the gas-phase abstraction V(N(CH3)2)4 + H → V(CH3NCH2)(N(CH3)2)3 + H2 by ωB97X-D3(BJ) (remark: a ground state's spin is unsure) → Hirshfeld charge on the V in the first product 0.36 e